Zr3Ta2C5 (space group C2/m) was studied in MACE-MPA-0 (machine-learned potential), where its bulk modulus B equals 319 GPa. Within PBEsol, intermetallic IrCo$_{7}$ (space group R$\bar{3}$m) is found to have a bulk modulus B of 242 GPa.